According to DFT-r2SCAN, ReAl12 (Im-3) has a lattice constant a of 7.486 angstrom. Measurements on it find a = 7.527 Å (WAl12 type). According to transition-state theory on optB88-vdW//r2SCAN+rVV10, the reaction O-H* + Ru(EtCp)2 → O-Ru(EtCp)* + EtCpH (Ru(EtCp)2 = bis(ethylcyclopentadienyl)ruthenium) at a full inhibitor layer of aniline (bound by aniline + OH* → C6H6N* + H2O; 4.2 per nm²), less one molecule per cell, on a-HfO2 with a surface OH coverage of 6.7 per nm² (1.19 nm² cell, gas at 10 Pa) (remark: not checked against measurements; one patch of a glass that a learned potential made; with estimated vibrations) has an Ea,des of the gaseous product at 250 °C (Arrhenius) of 0.82 eV and a lg(k_des/s⁻¹) for gaseous product desorption, T = 250 °C of 10.8. According to rev-vdW-DF2//r2SCAN+rVV10, an inhibitor layer of bis(dimethylamino)dimethylsilane (bound by SiMe2(NMe2)2 + H* → SiC4H12N* + C2H7N) on SiOCH, modeled as methylated amorphous SiO2 with 2.8 Si-CH3 and 1.4 OH per nm² (1.45 nm² cell) (remark: r2SCAN+rVV10 missed its lab check on layers' densities and losses; another form might fill its gaps; one patch of a glass that a learned potential made; the slab may have a lower form) has a coverage at saturation, defined by site exhaustion or by further molecules gaining over 0.5 eV less than the first of 0.7 molecules per nm². According to r2SCAN + Boltzmann transport with a constant mean free path, Pd2Zn (Pnma) (r2SCAN structure, axes b < a < c) (remark: not checked against measurements) has a [ρ(B) − ρ(0)]/ρ(0) (orbital, B ⊥ J, mean of three axes, Bλ = 100 T nm) of 2.9 %, a [ρ(B) − ρ(0)]/ρ(0) (orbital, B ⊥ J, mean of three axes, Bλ = 1000 T nm) of 49 %, a relative resistivity change from orbital motion in a longitudinal magnetic field, averaged over three axes at Bℓ = 100 T nm of 0.88 % and a relative resistivity change from orbital motion in a longitudinal magnetic field, averaged over three axes at Bℓ = 1000 T nm of 13 %. At the DFT-HSE06 level, C_i in monoclinic Ga2O3 (net spin 1 μB at charge -1 and 0 μB at charge -2) shows a configuration-coordinate difference ΔQ between the q = -1 and q = -2 equilibrium geometries of 2.00 amu^½ Å and a ΔR_max between charge states -1 and -2 of 0.13 angstrom. According to harmonic free energies on RPBE//rev-vdW-DF2, an adlayer of atomic I on Co/Si-terminated CoSi2(110) (1.21 nm² cell) (remark: not checked against measurements; rough, and ignores reactions) has an equilibrium surface coverage at 200 °C under 10 Pa of I2 of 4.9 per nm², an equilibrium surface coverage at 300 °C under 10 Pa of I2 of 4.9 per nm² and an equilibrium surface coverage at 400 °C under 10 Pa of I2 of 4.1 per nm². At the DFT-r2SCAN level, interstitial B in amorphous Ta36Si14N50 (relaxed from the largest voids, mean over sites) (remark: not checked against measurements; a learned potential made the glass; the glass settled further at some sites) shows an incorporation energy with respect to bulk B of -0.03 eV. At the DFT-r2SCAN level, H_i in cubic ZnSe (in the lowest form on its migration path) (remark: not checked against measurements) shows a relaxation volume for q = +1, EF at the VBM of 15.3 Å³ and a charge-state +1 relaxation volume, Fermi level pinned to the conduction band edge of 25.8 Å³. According to PBEsol on r2SCAN+rVV10 geometries, the perovskite modification of CaZrO3 ((001) film at -3% biaxial strain, space group P21/m, pseudocubic axes a ≤ b) (remark: not checked against measurements) has a mean Z*aa(O) of -2.79 e, a site-averaged b-axis Born effective charge of oxygen of -2.69 e and a mean O Born charge Z* parallel to the c axis of -2.73 e. According to r2SCAN ΔSCF on r2SCAN+rVV10 geometries, a Si atom (bonded to N and 3 C; one of 4 alike) of gaseous bis(bis(trimethylsilyl)amido)tin (Sn(hmds)2) (isolated molecule) has a Si 2p3/2 BE (vs. E_vac, one-point calibration to experiment) of 105.59 eV, a Si 2p3/2 core-level shift with respect to Si bound to 4 H atoms in gaseous SiH4 of -1.51 eV, a Si 2p3/2 binding-energy shift excluding final-state relaxation, relative to Si coordinated to 4 H in gaseous SiH4 of -0.52 eV and a final-state contribution to the Si 2p3/2 core-level shift relative to Si bonded to 4 H in gas-phase SiH4 of -0.99 eV. At the r2SCAN-D4//PBE0-D3(BJ) level, the gas-phase reaction Rh(iPr-amd)(chd) → Rh(iPr-amd) + chd (chd: 1,3-cyclohexadiene, iPr-amd: N,N'-diisopropylacetamidinato) (remark: not checked against measurements; a ground state's spin is unsure) shows a ΔH_diss(298 K) of the bond of 337.4 kJ/mol. According to HSE06 on r2SCAN geometries, an O atom (bonded to 3 In and 1 Zn; 3.84 Å from the defect) at interstitial H (charge +1; as a hydroxyl; nearest metals Ga at 2.3 Å, Ga at 2.7 Å, In at 2.8 Å, Zn at 2.9 Å and In at 3.0 Å) in amorphous InGaZnO4 (cooled at 3 K/ps) (remark: such values missed their lab check; a learned potential made the glass; includes a lasting rearrangement of the glass; the sign means little, as η is near 1) has a nuclear quadrupole coupling constant C_Q of ¹⁷O of -1.63 MHz. According to transition-state theory on r2SCAN+rVV10, the reaction Mo(MeCp)(CO)2(NO) → Mo(MeCp)(CO)2(NO)* (between the inhibitors; Mo(MeCp)(CO)2(NO) = dicarbonyl(methylcyclopentadienyl)(nitrosyl)molybdenum) at a full inhibitor layer of (dimethylamino)trimethylsilane (bound by SiMe3(NMe2) → SiC5H14N* + ½ H2; 2.0 per nm²) on bare Mo(110) (1.54 nm² cell, gas at 10 Pa) (remark: not checked against measurements; from a constrained structure, not a true saddle; the inhibitors move aside, over an unknown barrier; the top may be a constrained point on the way into the layer; with estimated vibrations) has a log10 of the frequency factor for reaction of the adsorbed molecule in s⁻¹ at 250 °C of 12.1 and a log10 k_fwd (k_fwd in s⁻¹, adsorbed reactant) at 250 °C of 9.0. According to ωB97M-V//ωB97X-D3(BJ), dissociative electron attachment to gas-phase IrOCl yielding IrCl⁻ + O (remark: not checked against measurements; a ground state's spin is unsure) has a thermochemical onset at 0 K of 3.18 eV. At the RPBE//rev-vdW-DF2 level, NH3(ads) on IrAl(110), mixed Al–Ir termination (1.02 nm² cell) (remark: not checked against measurements) shows an average chemisorption or physisorption energy per adsorbate at 1.0 per nm², negative if bound of -0.53 eV, an average chemisorption or physisorption energy per adsorbate at 2.0 per nm², negative if bound of -0.43 eV, an average chemisorption or physisorption energy per adsorbate at 2.9 per nm², negative if bound of -0.34 eV, an average chemisorption or physisorption energy per adsorbate at 3.9 per nm², negative if bound of -0.28 eV, an average chemisorption or physisorption energy per adsorbate at 4.9 per nm², negative if bound of -0.17 eV and an average chemisorption or physisorption energy per adsorbate at 5.9 per nm², negative if bound of -0.07 eV. At the rev-vdW-DF2//r2SCAN+rVV10 level, the reaction NH2* + aniline → NHPh* + NH3 on a-Si3N4 surface bearing 4.3 NH2 groups and 4.3 NH groups per nm² (1.16 nm² cell) (remark: r2SCAN+rVV10 missed its lab check on barriers; its edge-sharing tetrahedra may be unusually reactive; one patch of a glass that a learned potential made; the slab has a lower form) shows a transition-state level, with the zero of energy at the separated reactants of 0.90 eV. According to r2SCAN+rVV10, one Au adatom on freestanding perfect 1H-WSe2 monolayer with the in-plane lattice expanded by 2% biaxially (at the transition state for passing through) has a d⊥ from the sheet mid-plane of 0.00 angstrom, a Bader charge of Au of -0.25 e, an Au magnetic moment (Hirshfeld) of 0.02 μ_B, a total spin moment of the cell of 1 μ_B, a shortest Au–Se interatomic distance of 2.57 angstrom and a shortest Au–W interatomic distance of 2.60 angstrom. According to DFT-r2SCAN, polar Pca2₁ Hf0.5Zr0.5O2 with cation-site fractions of 3.12% Ga and 3.12% Ta (stress-free, one quasi-random Hf15Zr15GaTaO64 cell, lowest unconstrained path found for polarization reversal in 32 formula units) (remark: not checked against measurements) has a polarization reversal barrier of 40.1 meV per formula unit. According to r2SCAN+rVV10//rev-vdW-DF2, gaseous ZnC11H27N3O in the saturated vapor over solid Zn2(C10H24N3O)2(Me)2 (C10H24N3O has SMILES CN(C)CC([O-])(CN(C)C)CN(C)C) (molecular crystal, space group P21/c, 2 formula units per primitive cell) (remark: the same calculation in rev-vdW-DF2 missed its lab check on differences between like compounds; melting and decomposition are ignored) has a mole fraction in the saturated vapor at a total pressure of 1 Torr of 0.24. According to HISS, a Si dangling bond (backed by two Si and one Ge, a centre of the Pb family) near the interface of SiO2 layer on Si0.5Ge0.5(001) strained to match silicon in-plane (0.9 Å into the Si0.5Ge0.5 from interface 1) (remark: one site in one model; shallow levels aren't counted) has an equilibrium charge state with EF = E_VBM of Si0.5Ge0.5 of 0.00 e and a stable charge state at the CBM of Si0.5Ge0.5 of -1 e. At the r2SCAN+rVV10 level, one Xe atom in phosphosilicate glass with one P to eight Si (modelled as Si32P4O74) (at one cell's lowest site, centred 2.72 Å from the nearest atom of the undisturbed glass, closest contact Xe to O 2.98 Å, at rest) (remark: the glass is a bond-switching model) shows a highest harmonic frequency of the guest (host atoms fixed) of 110 cm-1, an ω_harm of the guest (2nd highest mode, fixed host) of 70 cm-1 and a 3rd largest harmonic wavenumber of the guest species with the host immobilized of 40 cm-1. According to ωB97M-V//r2SCAN+rVV10, the reaction Al* + 3 F* + 3 SiH4(g) → Al vacancy + AlH3(g) + 3 SiH3F(g) at a top Al atom (originally bonded to 5 F) on non-crystalline AlF3 (1.39 nm² cell) (remark: r2SCAN+rVV10 missed its lab check on which materials etch; one site of one small amorphous model) has a total reaction energy per atom removed of 5.94 eV. At the ωB97M-V/C-PCM//B3LYP-D4 level, the aqueous cleavage of the Al-N bond of [Al(OH)3-NH2]⁻ (a cluster model of AlN in an alkali) by F⁻ (3 further explicit waters, etchant at 1 mol/L, a path on which the metal first binds the new group) (remark: this method missed its lab check; the change with temperature is unreliable; continuum solvation is poor at so high a charge; the metal has fewer neighbors than in many solids, so may react far more easily than its film; the metal may hold too few waters; ωB97M-V's barriers on metals are below measured ones) shows a log10 of the Eyring rate constant per bond (s⁻¹) at 80 °C and 1 M etchant of 3.9. At the ωB97M-V//ωB97X-D3(BJ) level, the gas-phase reaction Hf(CH3)2Cp2 + C6H5OH → Hf(OC6H5)(CH3)2Cp + CpH (second reactant: a molecular model of a phenolic hydroxyl; surface modeled: an oxidised carbon mask, or a resist) shows a transmission coefficient κ (Eckart tunneling, highest TS, 100 °C) of 3.1, a transmission coefficient κ (Eckart tunneling, highest TS, 200 °C) of 1.9, a transmission coefficient κ (Eckart tunneling, highest TS, 300 °C) of 1.6 and a transmission coefficient κ (Eckart tunneling, highest TS, 400 °C) of 1.4. At the detailed balance with unit sticking on optB88-vdW//rev-vdW-DF2 level, Hhfac adsorbed on Cu(111) (Hhfac: hexafluoroacetylacetone (enol)) (remark: the same calculation in rev-vdW-DF2 missed its lab check on binding energies) shows a log10 of the thermal desorption rate constant k_des in s⁻¹ at 200 °C of 10.8, a log10 of the thermal desorption rate constant k_des in s⁻¹ at 300 °C of 11.9 and a log10 of the thermal desorption rate constant k_des in s⁻¹ at 400 °C of 12.6. According to DD-PBE0, the F_O defect in a-In-Ga-Zn-O with a cation ratio of In:Ga:Zn = 1:2:1 (at an O site originally bonded to Ga at 1.86 Å, In at 2.06 Å, In at 2.16 Å, Fermi level at the conduction band minimum, against ½F2 and ½O2) (remark: a learned potential made the glass; not checked against measurements; one site in one model; may include the glass's own relaxation) has a defect formation energy E^f[X^q] for q = +1 of -0.09 eV. At the rev-vdW-DF2 level, an adlayer of TaCp on Al-terminated Al3Ta(110) (1.86 nm² cell) shows a WF at 0.5 per nm² of 3.90 eV, an adsorbate Bader charge, averaged over the adlayer, at 0.5 adsorbates/nm² of -0.42 e, a WF at 1.1 per nm² of 3.73 eV, an adsorbate Bader charge, averaged over the adlayer, at 1.1 adsorbates/nm² of -0.16 e, a WF at 2.7 per nm² of 3.64 eV and an adsorbate Bader charge, averaged over the adlayer, at 2.7 adsorbates/nm² of -0.28 e. According to ωB97M-V//ωB97X-D3(BJ), the gas-phase unimolecular decomposition of the WCl3Br cation to WCl2Br + Cl⁺ (remark: not checked against measurements) has an energy change on dissociation at 0 K of 8.62 eV. According to HSE06 ΔSCF on r2SCAN+rVV10 geometries, a surface O atom (bonded to H and 2 Zn; accepting an H bond from O; 0.3 Å above the adsorbate-free surface's top heavy atom) beside reacted acetylacetone (enol) (split into C5H7O2 (on Zn) and H (on O)) on hydroxylated wurtzite ZnO(0001), with 5.6 bridging OH per nm² (coverage 0.92 per nm²) (remark: the slab has an unscreened polarization field; the slab's own field lowers the top's lines by roughly 0.2 eV against the substrate's; other products may be lower) has a BE(O 1s) relative to E_vac of the surface prior to adsorption (single-line experimental calibration) of 534.63 eV and an O 1s chemical shift referenced to the substrate's own O 1s line of 1.52 eV. According to DFT-r2SCAN, Ag migration by the vacancy mechanism in TaSi2 (P6222) (on Si's site, paired with a vacancy of Si) (remark: not checked against measurements) has an Eb(solute–vacancy), with Eb > 0 for attraction of 0.09 eV. According to DFT-PBEsol, Sc_Mo in α-MoSi2 (I4/mmm) (remark: not checked against measurements) has a relaxation volume ΔV_rel of 6.2 Å³, a slope of the defect formation energy versus biaxial strain in the (001) plane (tensile positive) of -76 meV/% and a dE_f/dε (uniaxial stress ∥ [100], tensile ε > 0) of -28 meV/%. According to r2SCAN+rVV10, adsorbed NH2 on clean GaAs(110) (coverage 0.74 per nm², intact) has a Bader charge on the adsorbate (net, positive for electron loss) of -0.52 e, an adsorption-induced vacuum level shift of -0.13 eV and an absolute Hirshfeld spin moment of the adsorbate of 0.05 μ_B.